Q: What does r2SCAN+rVV10 give for the reaction Si-O + CH3OH → Si-OCH3 + H-O of one molecule with one Si-O bond in amorphous-phase Si₂N₂O (at one 1.63 Å bond selected for low transition-state and product energies, attacked Si coordinated by 3 O and 1 N, leaving O by 2 Si, Si–O–Si angle 120°) (remark: barely checked against measurements; a learned potential made the glass; probably about 0.2 eV too low, to judge by coupled cluster on molecules; the attacked bond doesn't fully break)?
A: The TS energy (relative to the isolated molecule and bare glass) is 0.32 eV and the Ea (from the molecule's lowest state next to the bond) is 1.03 eV.

Task: estimate the PBE0-D3(BJ) on r2SCAN+rVV10 geometries result for the reaction Ti-O + CH3OH → Ti-OCH3 + H-O of one molecule with one Ti-O bond in amorphous TiO2 (at one 1.95 Å bond picked as typical, with the attacked Ti bonded to 6 O, and the leaving O to 3 Ti at angles of 107° and 135° to the bond) (remark: barely checked against measurements; a learned potential made the glass; other bonds change too; probably about 0.2 eV too low, to judge by coupled cluster on molecules; the search is unsure in glasses with a metal; the attacked bond doesn't fully break; a higher saddle may lie on the way).
Answer: TS energy (relative to the isolated molecule and bare glass) 3.89 eV